1. CoSi2 in Fm-3m, #225, freestanding 2.97 nm thick membrane with (111) surface orientation, made, 29-layer slab, Si-terminated on both sides, outermost Si–Si interlayer spacing 1.53 Å before relaxation, transport along [1-21] at 300 K: RPBE on rescaled r²SCAN geometries (remark: not checked against measurements) ballistic conductance per width (Fermi level shifted by -0.2 eV) 31.5 G₀/nm, ballistic conductance per width (Fermi level shifted by -0.1 eV) 29.2 G₀/nm, ballistic conductance per width (Fermi level shifted by +0.1 eV) 26.9 G₀/nm, ballistic conductance per width (Fermi level shifted by +0.2 eV) 25.0 G₀/nm
2. reaction (EtCp)* → cyclo[C(CHCH3)CHCHCHCH]* + H* on Al/Co-terminated CoAl(110): harmonic transition-state theory on r²SCAN+rVV10//rev-vdW-DF2 (remark: the same calculation in rev-vdW-DF2 missed its lab check on barriers; the slab's lower magnetic state isn't used) log10 of the forward rate constant in s⁻¹ (200 °C) 12.2, log10 of the forward rate constant in s⁻¹ (300 °C) 12.2, log10 of the forward rate constant in s⁻¹ (400 °C) 12.2, log10 of the backward rate constant in s⁻¹ (300 °C, per site at unit coverages) 5.7
3. appearance of F⁺ from gaseous WH2F under electron impact (co-products: WH2 + 2 e⁻): CCSD(T)//ωB97X-D3(BJ) (remark: not checked against measurements) thermochemical threshold energy at 0 K 23.11 eV
4. InGaZnO4 in P2/m, Pt on Ga's site, with its cations ordered, in its lowest form at each charge: r2SCAN meta-GGA (remark: not checked against measurements) lowest principal value of the elastic dipole (positive if it expands the crystal) (charge +1, Fermi level at the valence band top) 2.5 eV, middle principal value of the elastic dipole (positive if it expands the crystal) (charge +1, Fermi level at the valence band top) 9.3 eV, highest principal value of the elastic dipole (positive if it expands the crystal) (charge +1, Fermi level at the valence band top) 11.8 eV
5. Si(100)-(2×1):Cl with one Cl per dimer atom, reaction PCl3 → PCl2* + Cl* (opening one of the surface's Si-Si bonds), slab cell with a surface area of 1.18 nm²: rev-vdW-DF2//r²SCAN+rVV10 (remark: r2SCAN+rVV10 missed its lab check on barriers) activation barrier (from the adsorbed state) 2.24 eV, transition-state energy (relative to the separated reactants) 1.97 eV
6. wurtzite GaN alloyed with B at 25% of the cation sites, stress-free, one Ga36B12N48 SQS, homogeneous ferroelectric reversal along the path through the layered-hexagonal nonpolar reference: HSE06 on r²SCAN+rVV10 geometries (remark: not checked against measurements) switching barrier 338.1 meV per formula unit
7. CdTe in F-43m, #216, under uniaxial tension along [111], all other stress components relaxed: RPBE true tensile stress (at 13.8% tensile strain) 4.07 GPa, true tensile stress (at 15% tensile strain) 3.78 GPa
8. β-Si3N4(0001) with 6.0 NH2 and 6.0 NH per nm², Cl atom (no bond to the surface; accepting 5 H bonds from N) of reacted HCl (split into Cl (with no bond to the surface) and H (on N)), coverage 0.67 per nm²: r²SCAN+rVV10 (remark: other products may be lower) shortest hydrogen-bond length from H to its acceptor (accepted from N) 1.93 Å, height above the adsorbate-free surface's top heavy atom 1.2 Å
9. polar Pca2₁ phase of ZrO2 with 3.12 cat.% Sr and compensating vacancies on 1.56% of O sites, (111) film with εxx = εyy = 0% in the film plane, one quasirandom Zr31SrO63 supercell, monodomain, index 1 for the long axis, index 3 for the polarization direction relative to fluorite: GGA-PBEsol (remark: not checked against measurements) elastic constant C44 78 GPa, elastic constant C55 76 GPa, elastic constant C66 108 GPa
10. an isolated pair of neutral N and Mo atoms, lowest electronic state found, head-on collision, by centre-of-mass energy: scalar-relativistic MP2 (remark: not checked against measurements) distance of closest approach (at 1000 eV) 0.4194 Å
11. gas-phase CO⁺ formation via e⁻ + Rh(SiH3)(CO) → Rh(SiH3) + CO⁺ + 2e⁻: ωB97M-V//ωB97X-D3(BJ) (remark: not checked against measurements) thermochemical threshold energy at 0 K 16.15 eV
12. gas-phase dissociative ionization e⁻ + Ga(NEt2)2 → Ga(NEt2)⁺ + NEt2 + 2 e⁻: B2GP-PLYP-D3(BJ)//ωB97X-D3(BJ) (remark: not checked against measurements) thermochemical threshold energy at 0 K 8.34 eV
13. vacancy on the O sublattice at the 180° ferroelectric domain wall on (110) in polar orthorhombic (Pca2₁) HfO2, with the tetragonal pattern reversed and the polar layers in register, charge +2, defect at (0.25, 0.75, 0.25) of the non-polar parent's cell, 3-fold O site, one defect per 73 Å² of wall, wall moving with oxygen crossing the cation plane: LDA on r²SCAN+rVV10 geometries (remark: not checked against measurements; depends on the cell's width; uncorrected for its images' field, which can attract the wall) barrier for the wall to step through the defect (easier direction) 0.280 eV, barrier for the wall to step through the defect (harder direction) 1.185 eV, highest overall climb for the wall to pass the defect (easier direction) 1.126 eV, highest overall climb for the wall to pass the defect (harder direction) 1.185 eV
14. bare RuAl (110) substrate, surface Al atom (bonded to 6 Ru and 2 Al, and to O of the adsorbate; level with the adsorbate-free surface's top heavy atom; one of 2 alike) beside reacted H2O2 (split into 2 × OH (on Al and Ru)), θ = 1.00 nm⁻²: RPBE ΔSCF on r²SCAN+rVV10 geometries (remark: its lab check passed, but had no case like this; its calibration, in a metal, may not carry over; other products may be lower) core-level Al 2p3/2 binding energy (from the Fermi level, calibrated to one measured line) 72.38 eV
15. B–hfac bond cleavage on Rh(211) (BOC(CF3)(CHC(CF3)(O))* → hfac* + B*), hfac: hexafluoroacetylacetonate: rev-vdW-DF2 (remark: the barrier may be too low, as DFT didn't follow the whole path) B-O distance in the transition state (breaking bond) 2.39 Å, magnitude of the transition state's imaginary frequency (rigid slab) 50 cm-1, net Bader charge on the adsorbate in the transition state -0.53 e, zero-point correction to the forward barrier -0.03 eV
16. hydroxylated α-Al2O3(0001), with 15.3 bridging OH per nm², Cl atom (bonded to Sn; accepting an H bond from O; one of 4 alike) of intact adsorbed SnCl4, coverage 0.73 per nm²: HSE06 ΔSCF on r²SCAN+rVV10 geometries (remark: not checked against measurements; a bond of the surface opens) core-level Cl 2p3/2 binding-energy shift (relative to Cl bonded to Sn in gaseous SnCl4) -2.86 eV
17. gas-phase reaction Ga(nPr)3 → GaH(nPr)2 + propene: PBE0-D3(BJ) magnitude of the transition state's imaginary frequency 704 cm-1, C-H distance in the transition state (breaking bond) 1.703 Å, Ga-C distance in the transition state (breaking bond) 2.155 Å, Ga-H distance in the transition state (forming bond) 1.673 Å
18. reaction Mo((CH3)3CN)2Cl2(g) + 5 HCOOH(g) → Mo(s) + 2 CH3CN(g) + 9 HCHO(g) + 2 HCl(g) + H2O(g): CCSD(T) with measured sublimation enthalpies reaction enthalpy at 298 K 10.10 eV
19. polar orthorhombic (Pca21) HfO2 with Ca on 3.12% of the cation sites and compensating vacancies on 1.56% of the O sites, stress-free, one quasi-random Hf31CaO63 cell: r²SCAN+rVV10 (remark: not checked against measurements) Hill bulk modulus 222 GPa, Hill shear modulus 113 GPa
20. gaseous SiH2Br2⁻, doublet, anion of: dibromosilane: ωB97X-D3(BJ) zero-point energy 0.475 eV, lowest harmonic wavenumber 116 cm-1, highest harmonic wavenumber 2196 cm-1
21. free pair of neutral germanium and barium atoms, lowest state found, referenced to the free atoms: scalar-relativistic CCSD(T) (remark: not checked against measurements) interaction energy (0.9 Å apart) 319.7 eV, interaction energy (1 Å apart) 206.1 eV, interaction energy (1.1 Å apart) 137.6 eV, interaction energy (1.2 Å apart) 93.63 eV, interaction energy (1.3 Å apart) 64.05 eV, interaction energy (1.4 Å apart) 43.73 eV
22. adsorbate-free Ru(0001) surface, ordered monolayer of the carboxylic acid C13H23F3O2 (R-COOH → RCOO* + ½ H2, R = 12,12,12-trifluorododecyl), molecular coverage 3.17 nm⁻², 1 per periodic cell: optB88-vdW on rev-vdW-DF2 geometries (remark: not checked against measurements; noisy by about 0.05 eV) work function of the uncoated surface 5.32 eV
23. gas-phase reaction HF + Si(CH3)(OSiH3)3 → CH4 + SiF(OSiH3)3, second reactant: a molecular model of a methyl; surface modeled: a low-k organosilicate: r²SCAN-D4//ωB97X-D3(BJ) (remark: not checked against measurements) reaction enthalpy at 298 K -150.4 kJ/mol
24. free pair of neutral manganese and silver atoms, lowest state found, referenced to the free atoms: scalar-relativistic r²SCAN (remark: not checked against measurements) interaction energy (0.25 Å apart) 11879.9 eV, interaction energy (0.3 Å apart) 7620.7 eV, interaction energy (0.35 Å apart) 5123.0 eV, interaction energy (0.4 Å apart) 3568.4 eV, interaction energy (0.45 Å apart) 2562.2 eV, interaction energy (0.5 Å apart) 1891.0 eV
25. the gas-phase dissociative electron attachment e⁻ + CH2BrI → CHBrI⁻ + H: B2GP-PLYP-D3(BJ)//ωB97X-D3(BJ) (remark: not checked against measurements) thermochemical threshold energy at 0 K 2.30 eV
26. rupture of the Ge–H bond in GeH2(GeH3)-H (a cluster representing germanium) on reaction with HF2⁻ in aqueous medium, direct reaction in 1 M etchant without forming an adduct, 3 extra explicit solvent waters: ωB97M-V/SMD//B3LYP-D4 (remark: this method missed its lab check; ωB97M-V's barriers for Ge and SiGe are far above those from measured etch rates) gas-phase electronic part of the Gibbs energy barrier at 25 °C 62.7 kJ/mol, continuum solvation part of the Gibbs energy barrier at 25 °C 21.4 kJ/mol, zero-point part of the Gibbs energy barrier at 25 °C 1.3 kJ/mol, thermal enthalpy part of the Gibbs energy barrier at 25 °C 2.3 kJ/mol, entropic (-TΔS) part of the Gibbs energy barrier at 25 °C 44.7 kJ/mol
27. gas-phase reaction NbCl → Nb + Cl: PBE0-D3(BJ) (remark: not checked against measurements; spin-orbit coupling is treated only roughly) bond dissociation enthalpy at 298 K 429.8 kJ/mol, reaction entropy at 298 K and 1 bar 91 J/(mol K)
28. gas-phase reaction SiMe3Cl + HF → SiMe2FCl + CH4: PBE0-D3(BJ) reaction enthalpy at 298 K -135.8 kJ/mol, reaction entropy at 298 K and 1 bar 5 J/(mol K)
29. rutile GeO2 in P42/mnm, #136, vacant germanium site, charge -3, spin 1/2, about C1 symmetry, nucleus: Ge with 6 O at 1.74 to 1.97 Å, 1.91 Å from the atom with the most spin: PBEsol on HSE06 geometries quadrupole coupling eQVzz/h of ⁷³Ge 29.2 MHz, net spin on the atom (in its Voronoi cell) -0.006 electrons
30. gaseous GeBr3⁻, singlet, anion of: tribromogermyl radical: ωB97X-D3(BJ) Hirshfeld charge on the Ge atom 0.05 e, Hirshfeld charge on each Br atom -0.35 e
31. amorphous In-Ga-Zn oxide (In:Ga:Zn = 4:1:1), Zn atom (bonded to 4 O; to 5 O without the defect; 2.59 Å from the defect) at an O vacancy (charge +2; the missing O was bonded to 3 In and 1 Zn; nearest metals In at 2.4 Å, In at 2.6 Å, Zn at 2.6 Å, In at 2.7 Å and In at 3.3 Å): HSE06 on r²SCAN geometries (remark: such values missed their lab check; a learned potential made the glass) quadrupole coupling C_Q of ⁶⁷Zn 38.6 MHz
32. gas-phase dissociative ionization e⁻ + Y(MeCp)3 → Y(MeCp)2 + MeCp⁺ + 2 e⁻: B2GP-PLYP-D3(BJ)//ωB97X-D3(BJ) (remark: not checked against measurements; a ground state's spin is unsure) thermochemical threshold energy at 0 K 12.07 eV